formula, method, remark, adatom–Ru bond length (shortest) at the most stable site [Å], zad − z_top(clean) at the lowest-energy site [Å], Bader charge at the most stable site [e], unsigned Hirshfeld spin moment of the adatom in its ground-state adsorption site [μB]
single Co adatom on Ru(0001) with Au in a quarter of its top layer, r²SCAN+rVV10, the slab's magnetism may be an artefact; the added element's arrangement is assumed, 2.41, 1.46, 0.27, 2.26